rev-vdW-DF2 gives B2H6 on Ru(0001) with one hcp-hollow O per four surface Ru atoms in a (2×2) arrangement (molecular adsorbate, areal density 0.99 nm⁻²) (remark: at best metastable, as a reacted form is lower in r2SCAN+rVV10) a shortest bond from adsorbate H to surface Ru of 1.79 Å.